Calculated properties

Q: What does HSE06 give for the (11-20) surface of wurtzite BeO (space group P63mc) (ending in BeO over BeO, from the bulk band edges)?
A: The conduction band minimum below the vacuum level is -1.16 eV.
Experimentally, BeO (P63mc) has an electron affinity of 1.5 eV.

Task: estimate the r2SCAN result for a BaSn(AsO<sub>4</sub>)<sub>2</sub>(0 0 1) slab (space group C2/m) (outermost layer a half layer of Ba, subsurface O).
Answer: occupied surface-state energy relative to the VBM 0.11 eV and average surface stress (f<sub>xx</sub> + f<sub>yy</sub>)/2 (positive in tension) -0.5 N/m

Q: What does r2SCAN give for a neutral Ni-site vacancy (V<sub>Ni</sub>) in Ni<sub>2</sub>HfSb (space group P6<sub>3</sub>/mmc) (Ni-rich regime)?
A: The unrelaxed defect formation energy is 0.91 eV and the variation of the total magnetic moment is 0.0 μ_B.

Q: What does r2SCAN give for the (112) surface of Cu2HgSiSe4 (space group I-42m) (ending in Se over Cu2HgSi and, on the other side, ending in 2 Se over Se)?
A: The mean surface excess energy per unit area is 0.42 J/m2 and the mean tensile surface stress averaged over in-plane directions is 0.0 N/m.